GGA-PBEsol gives the band of the rock of CH3 bonded to C (mixed with the rock of CH3 bonded to N; the highest in wavenumber of 4 such; 3 modes per cell) at the reacting site after the step Ge-H* + Hf(NEtMe)4 → Ge-Hf(NEtMe)3* + HNEtMe on H-passivated Ge(100)-2×1 surface made up of H–Ge–Ge–H dimers (1.3 nm² supercell) (remark: the product may have lower forms) an intensity-weighted average harmonic wavenumber of 1050 cm⁻¹.

RPBE at r2SCAN's lattice gives Al incorporated on the Si sublattice neighboring the H interstitial in quartz (SiO₂) (space group P3₂21, trigonal) (charge 0, C1 symmetry, local vibrational mode: the only one, mainly a stretch of O-H) a harmonic vibrational frequency of 3455 cm⁻¹.

ωB97X-D3(BJ) gives gaseous Ni(O)H⁺ (triplet, rearranged, cation of: hydridooxonickel) an ω_harm (mode 1 of 3, numbered by increasing wavenumber) of 605 cm⁻¹, an ω_harm (mode 2 of 3, numbered by increasing wavenumber) of 756 cm⁻¹ and an ω_harm (mode 3 of 3, numbered by increasing wavenumber) of 3788 cm⁻¹.

RPBE at r2SCAN's lattice gives C incorporated on the Si sublattice neighboring the H interstitial in beta-Si₃N₄ (charge +1, C1 symmetry, local vibrational mode: the 3rd highest of 5, shared by the defect's C and H) a harmonic vibrational frequency of 1198 cm⁻¹.

RPBE at r2SCAN's lattice gives B incorporated on the Mg sublattice neighboring Ti incorporated on the Mg sublattice in rock salt MgO (charge +2, C1 but nearly Cs symmetry, local vibrational mode: the 2nd highest of 4) (remark: its lab check passed, but had no case like this) a harmonic vibrational frequency of 1122 cm⁻¹.

r²SCAN gives the F interstitial in zinc blende Si₀.₅Ge₀.₅ (space group F4̄3m, cubic) (an ordered alloy, charge -1, C3v symmetry, local vibrational mode: the 2nd highest of 3, in a phonon gap) (remark: its lab check passed, but had no case like this; the cell may be too small; may depend on the cell's size and k-points) a harmonic vibrational frequency of 271 cm⁻¹ and a harmonic LVM frequency ω with one ³⁰Si instead of ²⁸Si at a distance of 1.85 Å from the defect F atom of 268 cm⁻¹.

r²SCAN gives Ti incorporated on the Hf sublattice neighboring the N interstitial in baddeleyite-type HfO₂ (charge +3, C1 symmetry, local vibrational mode: the highest of 2) (remark: its lab check passed, but had no case like this; the structure may be metastable in r2SCAN) a harmonic vibrational frequency of 994 cm⁻¹, a harmonic frequency calculated in the 96-atom host supercell of 996 cm⁻¹ and a harmonic wavenumber after ¹⁴N → ¹⁵N isotopic substitution at the defect N atom of 971 cm⁻¹.

r2SCAN+rVV10 predicts that the band of the bend of NH bonded to three Ti (mixed with the skeletal bend at NH bonded to three Ti; the 3rd highest in wavenumber of 3 such; 17 modes per cell) on TiN(111), with a full layer of NH in the places of the next N (0.9 nm² cell) (remark: such values missed their lab check in r2SCAN+rVV10; an idealized termination) has an intensity-weighted average harmonic wavenumber of 497 cm⁻¹ and a harmonic freq. (deuterated, H → D) of 353 cm⁻¹.